First-principles data

Within HSE06, an O vacancy near the interface of orthorhombic HfO2(100) on amorphous Al2O3 (1.3 Å from interface 1 in a-Al2O3, coordinated by 3 Al) (remark: one site in one model; a metastable level; this method missed its lab check) is found to have a transition level above valence band of orthorhombic HfO2 (+1/0) of 3.32 eV, a transition level below conduction band of orthorhombic HfO2 (+1/0) of 2.71 eV, a transition level above valence band of amorphous Al2O3 (+1/0) of 2.95 eV and a transition level below conduction band of amorphous Al2O3 (+1/0) of 2.49 eV.